DFT results

Zn<sub>19.2</sub>Ge<sub>7.7</sub>W<sub>7.7</sub>Mg<sub>3.8</sub>O<sub>61.5</sub> glass / r2SCAN+rVV10 (remark: a learned potential made the glass) / density 5.417 g/cm3 / E 67.4 GPa / mean cation coordination number 4.55 / mean nearest-neighbour bond distance 1.915 angstrom / energy of formation ΔE<sub>f</sub> -1.95 eV/atom
B<sub>24.4</sub>Y<sub>15.6</sub>O<sub>60</sub> glass / DFT (r2SCAN) (remark: a learned potential made the glass) / static k value 9.96